{"formula": "Ba2CeBiO6", "sg": "R-3", "xc": "r2SCAN", "formation energy from the elements [eV per atom]": -2.68}
{"formula": "monoclinic AgIrCl2F4", "sg": "C2/m", "xc": "r2SCAN", "formation energy from the elements [eV per atom]": -1.27}
{"formula": "AgNp4O12", "sg": "P-1", "xc": "r2SCAN", "formation energy from the elements [eV per atom]": -2.79}
{"formula": "hexagonal Ba5Ga5Sn", "sg": "P-6m2", "xc": "r2SCAN", "formation energy from the elements [eV per atom]": -0.60}
{"formula": "orthorhombic Ba2ZnPaS5", "sg": "Cmc21", "xc": "r2SCAN+rVV10", "formation energy from the elements [eV per atom]": -1.98}
{"formula": "Ti6Co5Cu", "sg": "Immm", "xc": "r2SCAN", "formation energy from the elements [eV per atom]": -0.34}
{"formula": "cubic Fe3Sn7", "sg": "Im-3m", "xc": "r2SCAN", "formation energy from the elements [eV per atom]": 0.23}
{"formula": "orthorhombic CsPtUSe3", "sg": "Cmcm", "xc": "r2SCAN+rVV10", "formation energy from the elements [eV per atom]": -1.25}